At the r2SCAN+rVV10//rev-vdW-DF2 level, the reaction Ru(dmbd)* → Ru(CH3C(CH)C(CH2)CH3)* + H* on Ru/Si-terminated CsCl-type RuSi(110) (dmbd: 2,3-dimethylbutadiene) (remark: this method puts whole depositions too far uphill) shows a surface reaction energy ΔE, each adsorbate in its own cell of 0.66 eV.

At the rev-vdW-DF2 level, formation of cyclo[CCCHCHCH]* and H* from cyclo[CCHCHCHCH]* on the Mo(110) facet shows a C–H distance in the transition state, breaking bond of 1.61 Å, an imaginary frequency of the transition state (magnitude, rigid slab) of 1031 cm⁻¹, a total net Bader charge of the adsorbed species in the TS geometry of -1.29 e and a ZPE difference between transition state and initial state of -0.15 eV.

According to DD-PBE0 on HSE06 geometries, Al on Si's site next to interstitial Cu in alpha-quartz SiO2 (P3221) (charge +1, spin 1/2, about C1 symmetry) has a total spin population on the Al atoms of 0.00 electrons, a total spin population on the Cu atoms of 0.84 electrons, a total spin population on the O atoms of 0.16 electrons and a total spin population on the Si atoms of 0.00 electrons.

At the harmonic transition-state theory on RPBE//rev-vdW-DF2 level, *NH2NH → *NH2N + *H over W(110) shows a 200 °C forward rate constant, log10(k/s⁻¹) of 3.3, a 300 °C forward rate constant, log10(k/s⁻¹) of 5.1, a 400 °C forward rate constant, log10(k/s⁻¹) of 6.4 and a log10 of the backward rate constant in site⁻¹ s⁻¹ at 300 °C and unit coverages of -1.8.

At the HISS level, C on Si's site near the interface of SiO2 on 4H-SiC(1-100) (2.0 Å into the 4H-SiC from interface 1, at a site bonded to 4 C) (remark: one site in one model; one charge is only metastable; the same calculation in HSE06 missed its lab check) shows a Fermi level above the 4H-SiC VBM at which charge states -1 and -2 have equal formation energy of 4.02 eV.

According to DFT-LDA, magnesium- and silicon-codoped wurtzite GaN, with 4.17% and 4.17% of cation sites occupied, respectively (σ = 0, Ga44Mg2Si2N48 SQS (one configuration), homogeneous P reversal, wurtzite → h-BN-like → inverted wurtzite) (remark: the same calculation in r2SCAN+rVV10 missed its lab check; real films switch at far lower fields) has an ideal coercive field from the steepest point of the switching energy profile, forward of 42.3 MV/cm and a backward intrinsic coercive field (maximum-slope estimate from the switching path) of 42.7 MV/cm.

According to GGA-PBEsol, a Li interstitial defect (Li_i) in zinc-blende Ge0.5Si0.5 (ordered structure, +1 charge state) has an on-site IFC of Li (isotropic) of 3.3 eV/Å².

At the rev-vdW-DF2 level, the Ge_Si defect in the topmost plane of the Si-terminated (011) surface of IrSi (lattice parameters b < a < c) (remark: this method missed its lab check on pure metals) shows a substitutional formation energy E_form (Ge supplied by solid germanium, Si removed to solid silicon) of 0.26 eV and a seg. energy (ref. like site at depth 4.5 Å, negative favors this site) of -0.53 eV.

At the r²SCAN level, an H atom (neighbours Ga at 1.66 Å (which has 3 O), Zn at 1.80 Å (3 O); nearest O at 2.51 and 2.71 Å) at an O vacancy holding one H (charge 0; as H on metal; the missing O was bonded to 2 Ga and 1 Zn; nearest metals Ga at 1.7 Å, Ga at 2.1 Å, Zn at 2.2 Å, Ga at 3.1 Å and Ga at 3.3 Å) in amorphous GaZnO_x (Ga/Zn = 2/1) (remark: a learned potential made the glass; it may ionize in a larger cell; this form is never the stable one in HSE06) shows a local s spin magnetization inside the PAW sphere of 0.013 electrons.

At the r2SCAN-D4//ωB97X-D3(BJ) level, the unimolecular decomposition of SiOF(OH)(g) to SiF(OH)(g) and O(g) (remark: not checked against measurements) shows a BDE(0 K) of 5.65 eV.

At the HSE06 on r2SCAN geometries level, an O atom (neighbours Ga at 1.84 Å (which has 4 O), Ga at 1.89 Å (3 O), Zn at 1.99 Å (4 O); 2.87 Å from the defect) at an O vacancy (charge +1; the missing O was bonded to 2 Ga and 1 Zn; nearest metals Ga at 1.7 Å, Ga at 1.8 Å, Zn at 3.3 Å, Ga at 3.9 Å and In at 3.9 Å) in amorphous InGaZnO4 of low density (5.24 g/cm³) (remark: a learned potential made the glass; this form is never the stable one in HSE06) shows a local s spin magnetization inside the PAW sphere of 0.009 electrons and a p-electron spin moment of the atom within its PAW sphere of 0.039 electrons.

According to GGA-PBEsol, wurtzite Al0.67Sc0.33N with B on 16.7% of the cation sites ((0001) film at +3% biaxial strain, one quasi-random Al24Sc16B8N48 cell) (remark: the same calculation in r2SCAN+rVV10 missed its lab check) has a high-frequency dielectric constant perpendicular to the c axis of 5.82 and a high-frequency relative permittivity ε∞ along c of 6.13.

At the ωB97M-V/C-PCM//B3LYP-D4 level, the aqueous cleavage of the Si-O bond of SiF3-OSi(OH)F2 (a cluster model of SiO2) by F⁻ (3 further explicit waters, etchant at 1 mol/L, an alternative to the lowest path found, associative path) (remark: this method missed its lab check; rough, as a constrained structure stands in for a saddle; the vibrations don't confirm a saddle) shows a Gibbs free energy of activation ΔG‡ at 25 °C for the greatest climb from the reactants or any previously reached minimum of 44.4 kJ/mol.

According to PBE0-D3(BJ)//ωB97X-D3(BJ), H atom loss on electron ionization of gas-phase SnH3 (giving the loosely bound complex SnH2⁺ and 2e⁻) (remark: not checked against measurements) has a thermochemical threshold at 0 K of 9.78 eV.

At the ωB97M-V//ωB97X-D3(BJ) level, gaseous FeCpEt(CO) (name: carbonyl(cyclopentadienyl)(ethyl)iron) (remark: not checked against measurements) shows an E(neutral) − E(anion) at the rearranged anion geometry of 1.14 eV.

According to RPBE on rescaled r2SCAN geometries, C trapped at a vacancy of Si in CoSi (P213) (remark: not checked against measurements) has a log10 of the vacancy concentration per host atom required to trap 50% of the C at 100 °C of -37.7, a log10 of the vacancy concentration per host atom required to trap 50% of the C at 400 °C of -21.1 and a log10 of the vacancy concentration per host atom required to trap 50% of the C at 800 °C of -13.4.

According to transition-state theory with Eckart tunneling on ωB97M-V//ωB97X-D3(BJ), the gas-phase silylation Al(CH3)3 + SiHCl3 → Al(SiCl3)(CH3)2 + CH4 (remark: not checked against measurements) has a log10(k∞/cm³ molecule⁻¹ s⁻¹) at 100 °C of -31.2, a log10(k∞/cm³ molecule⁻¹ s⁻¹) at 200 °C of -27.8, a log10(k∞/cm³ molecule⁻¹ s⁻¹) at 300 °C of -25.5 and a log10(k∞/cm³ molecule⁻¹ s⁻¹) at 400 °C of -23.8.

According to r²SCAN, bulk SiGe (F-43m) in which 1.56% of the silicon sites are occupied by bismuth (impurity density 3.7×10²⁰ cm⁻³) (ordered alloy, neutral dopants in a periodic supercell, undoped r2SCAN lattice parameters, without SOC) (remark: the same calculation in HSE06 missed its lab check) has a m*e,opt of the undoped host in the RBA at matched carrier density of 0.333 m₀ and an unscreened plasma energy of the undoped host in the rigid-band approximation at the same electron concentration of 1.23 eV.

At the transition-state theory on r2SCAN+rVV10 level, the reaction aniline → C6H7N(H)* (in which the surface's O-H bond parts, with what it took from the surface in brackets) on native oxide of molybdenum, modeled as amorphous MoO3 with 4.1 OH per nm² (1.46 nm² slab cell, gas phase at 10 Pa) (remark: this method missed its lab check on sticking probabilities; an electron probably moves on adsorption; no saddle was found; one patch of a glass that a learned potential made; the adsorbed molecule is an ion; the product can fall back, so it assumes a further step that takes 1 s) shows a log10(r_net / s⁻¹) per site at 150 °C, competing reactions neglected of -1.0, a log10(r_net / s⁻¹) per site at 250 °C, competing reactions neglected of -3.5, a log10(r_net / s⁻¹) per site at 350 °C, competing reactions neglected of -5.2 and a log10(r_net / s⁻¹) per site at 450 °C, competing reactions neglected of -6.4.

At the rev-vdW-DF2 level, the CHC(CF3)O + O → CC(CF3)O + OH reaction with all species adsorbed on Rh(211) shows a C–H distance in the transition state, breaking bond of 1.35 Å, a H-O separation at the saddle point for the nascent bond of 1.35 Å, an imaginary frequency of the transition state (magnitude, rigid slab) of 1447 cm⁻¹, a total net Bader charge of the adsorbed species in the TS geometry of -1.33 e and a ZPE difference between transition state and initial state of -0.17 eV.

At the ωB97M-V/SMD//B3LYP-D4 with no outer waters level, aqueous [Mn(NH3)2(H2O)4]²⁺ (octahedral, sextet) shows an orbital energy of the HOMO of -9.191 eV, an E_LUMO (possibly a diffuse state) of 0.386 eV, an implicit-solvent free energy of solvation of -848.8 kJ/mol and a μ about the COM of 2.61 D.

At the HSE06 on r2SCAN geometries level, an O atom (bonded to 1 In, 2 Ga and 1 Zn; 3.08 Å from the defect) at an O vacancy (charge 0; the missing O was bonded to 2 Ga and 1 Zn; nearest metals Ga at 1.5 Å, Ga at 1.6 Å, Zn at 2.1 Å, Zn at 3.4 Å and Ga at 3.5 Å) in amorphous In-Ga-Zn oxide (In:Ga:Zn = 1:2:1) (remark: such values missed their lab check; a learned potential made the glass) shows a ¹⁷O NMR quadrupolar coupling parameter C_Q of 1.56 MHz.

According to r2SCAN+rVV10//rev-vdW-DF2, C2H6 adsorbed on Ru(10-11) (remark: the same calculation in rev-vdW-DF2 missed its lab check on binding energies) has a ΔG of adsorption at 200 °C and a pressure of 10 Pa, harmonic adsorbate model of 0.51 eV, a ΔG of adsorption at 300 °C and a pressure of 10 Pa, harmonic adsorbate model of 0.72 eV and a ΔG of adsorption at 400 °C and a pressure of 10 Pa, harmonic adsorbate model of 0.92 eV.

At the DD-PBE0 + transition-state theory with r2SCAN prefactors level, hydrogen interstitial (H_i) in amorphous Ga-Zn oxide with Ga:Zn = 1:5 (150-atom supercell, sample 7) (remark: a learned potential made the glass; the activation energy is too high, to judge by measurements) shows a log₁₀ D_eff (cm² s⁻¹) at 300 °C, accounting for trapping in charge state -1, with the Fermi level at the conduction-band minimum of -13.2 and a log₁₀ D_eff (cm² s⁻¹) at 400 °C, accounting for trapping in charge state -1, with the Fermi level at the conduction-band minimum of -11.4.

According to HSE06 on r2SCAN+rVV10 geometries, a free-standing (011) film of 8 cation layers cut from polar orthorhombic (Pca21) ZrO2 (polar axis c, at -3% biaxial strain, with 1 × (OH⁻ added on the positive face and H⁺ added on the negative face) per 36 Å² cell) (remark: not checked against measurements; it may have no barrier to the lower form; sensitive to the arrangement of H; only metastable) has a vacuum level difference between the polar faces (positive minus negative) of 1.24 eV.

At the harmonic transition-state theory on optB88-vdW//rev-vdW-DF2 level, scission of surface-bound Ti(NH)I4 into surface-bound TiI4 and NH on the N/Ti termination of TiN(100) (remark: the same calculation in rev-vdW-DF2 missed its lab check on barriers; an adsorbed state has a lower form, perhaps behind a barrier; the saddle has no imaginary mode on a rigid slab; a lower minimum than the products' lies just after the saddle) shows a log10 of the backward rate constant in site⁻¹ s⁻¹ at 300 °C and unit coverages of 11.4.

According to PBE0-D3(BJ)//ωB97X-D3(BJ), the gas-phase dissociative ionization e⁻ + GeMe2F → GeMeF⁺ + CH3 + 2 e⁻ (remark: not checked against measurements) has a thermochemical threshold at 0 K of 10.63 eV.

According to RPBE//rev-vdW-DF2, the reaction Ta(NH2)F2* → Ta(NH)F2* + H* on N-terminated ε-TaN(10-11) (remark: this method puts whole depositions too far uphill) has a surface reaction energy ΔE, each adsorbate in its own cell of -1.00 eV.

According to optB88-vdW//rev-vdW-DF2, Al/Ir-terminated IrAl(110) with adsorbed IrF (remark: the same calculation in rev-vdW-DF2 missed its lab check) has a formation energy relative to Ir(s), HF(g) and H2(g) of 0.70 eV.

At the scalar-relativistic ωB97M-V level, an isolated neutral Te–Pb atom pair (lowest state found, classical two-body scattering using the repulsive portion of V(R), COM collision energy) (remark: not checked against measurements) shows a momentum transfer cross-section σmt at a collision energy of 100 eV of 6.08 Å², a momentum transfer cross-section σmt at a collision energy of 300 eV of 4.02 Å², a momentum transfer cross-section σmt at a collision energy of 1000 eV of 2.35 Å² and a momentum transfer cross-section σmt at a collision energy of 3000 eV of 1.31 Å².

At the ωB97X-D3(BJ) level, gaseous ZrCp(OH)3 (name: (cyclopentadienyl)trihydroxozirconium) shows a ∠(O–Zr–O)_max of 106 deg.

At the r2SCAN with HSE06 band edges level, a N interstitial defect (N_i) in ordered Ge0.25Si0.75 (P-4m2, tetragonal) (ordered alloy, elemental reference states for all atomic chemical potentials) (remark: a lower state may be missing; not checked against measurements) shows an E_form (EF at midgap) of 1.14 eV and an equilibrium charge state for a mid-gap Fermi level of 0.00 e.